Calculated properties

formula, symmetry, system, functional, result, experimental value
TaNbCrMn, P4mm, -, r2SCAN, Re(ε) at 633 nm 13; ε_2 at 633 nm 29, -
Y2Au3Al4Si2, Cmmm, -, r2SCAN, shear modulus 50.8 GPa; modulus of elasticity in tension 132 GPa; Poisson's ratio 0.30; density ρ 7.41 g/cc; bulk modulus −V(∂P/∂V) 112 GPa; A^U 0.23, -
K3Zr(SO4)F5·H2O, P21/c, -, r2SCAN, distance between the nearest hydrogen and oxygen atoms 0.97 Å; distance between the nearest sulfur and oxygen atoms 1.46 Å; distance between the nearest hydrogen and fluorine atoms 1.81 Å; distance between the nearest zirconium and fluorine atoms 2.01 Å; distance between the nearest potassium and fluorine atoms 2.57 Å, -
SrCo2V2O8, I41cd, -, HSE06, calculated energy gap 3.73 eV, -
CaRhSn2, Cmcm, -, r2SCAN, Ca 3d partial density of states at the Fermi level per eV per Ca atom 0.26; Rh 4d partial density of states at the Fermi level per eV per Rh atom 0.36; Sn 5s partial density of states at the Fermi level per eV per Sn atom 0.048; Sn 5p partial density of states at the Fermi level per eV per Sn atom 0.29, -
Ba4BiSbAt2, P2/m, 121Sb Mössbauer spectrum, r2SCAN+rVV10, isomeric shift of Sb referred to InSb 1.14 mm/s; electric quadrupole interaction parameter eQV_zz for antimony -1.99 mm/s; EFG V_zz (Sb) 4.54 ×10²¹ V/m²; η_Q(Sb) 0.08, -
Cs2ZnPH, P21/m, -, r2SCAN+rVV10 shifted to the HSE06 gap, long-wavelength refractive index 2.28; electronic dielectric constant 5.21; refractive index at a wavelength of 589 nm 2.61; long-wavelength refractive-index anisotropy 0.353; Δn at 589 nm 0.712; direct absorption edge (α = 1 μm⁻¹) 2.30 eV, -
Na2PdNpO6, R-3, -, r2SCAN, EFG V_zz (Na) 1.08 ×10²¹ V/m²; η_Q(Na) 0.00; absolute value of eQV_zz/h at the sodium nucleus 2.70 MHz; highest Na NQR frequency 1.35 MHz; EFG V_zz (O) 11.2 ×10²¹ V/m²; η_Q(O) 0.04, -
TaNiSe3, P21/m, -, r2SCAN+rVV10, mean interband ε″ (800–2500 nm) 17, -
Zr2IrZn, Amm2, -, r2SCAN, C_abs/V of a small sphere in water (400–700 nm) 15 μm²/μm³; C_abs/V of a small sphere in water (700–1350 nm) 4.3 μm²/μm³, -
Sr2ZnReO6, P21/c, -, r2SCAN, density ρ 6.99 g/cc, -
BaCaFe4O7, Cc, -, r2SCAN+U, formation energy from the elements -2.10 eV/atom, -
Ag4OF2, I4/mmm, -, r2SCAN, average QTAIM atomic volume of Ag 19.5 Å^3; average QTAIM atomic volume of O 9.6 Å^3; average QTAIM atomic volume of F 12.8 Å^3, -
Ca2InSn, P21/m, -, r2SCAN, interband ε_2 at 3 eV 13; interband ε_2 at 5 eV 6.7, -
PbU2S5, P21/c, -, r2SCAN, shear modulus 29.7 GPa; modulus of elasticity in tension 74.9 GPa; Poisson's ratio 0.26; density ρ 7.52 g/cc; bulk modulus −V(∂P/∂V) 51.8 GPa; A^U 0.14, PbU2S5 (orthorhombic): density 7.65 g/cm³ (experimental density)
ScTi5Ga3, P63/mcm, -, r2SCAN, calculated energy gap 0.00 eV, -
Ba6PdN2, C2/m, -, r2SCAN+rVV10, EFG V_zz (N) 1.11 ×10²¹ V/m²; η_Q(N) 0.48; absolute value of eQV_zz/h at the nitrogen nucleus 0.547 MHz; highest N NQR frequency 0.476 MHz, -
Sc2ZrNiCu2In3, Amm2, -, r2SCAN, ρλ figure of merit along the worst transport axis 95.4 ×10⁻¹⁶ Ω m², -
Sn3Sb2Se6, P-3, -, r2SCAN+rVV10, interband ε_2 at 0.5 eV 0.26; interband ε_2 at 0.75 eV 1.6; interband ε_2 at 1 eV 3.0; interband ε_2 at 1.25 eV 4.3; interband ε_2 at 1.5 eV 8.5; interband ε_2 at 2 eV 14, -
Li3Ni3FeO8, P-1, -, r2SCAN+U, VBM offset between the two spin channels 0.36 eV; conduction band edge splitting ΔE_c between spin channels 0.21 eV, -
Ir3ZnGa2, P4/mmm, -, r2SCAN, volume 13.7 Å^3/atom, -
Ga2SeO6, P42/mnm, -, r2SCAN shifted to the HSE06 gap, calculated absorption onset relative to the band gap 0.77 eV; direct absorption edge (α = 10 μm⁻¹) 4.51 eV; direct contribution to the absorption coefficient at 589 nm 0.00 per μm; η_max of an ideal 0.5 μm thick solar cell (direct transitions only) 3.1 %, -
Ba2CeTa2N6, I4/mmm, -, HSE06, calculated energy gap 1.63 eV, -
ZrAlSi, Cmcm, -, r2SCAN, mean interband ε″ (800–2500 nm) 28, -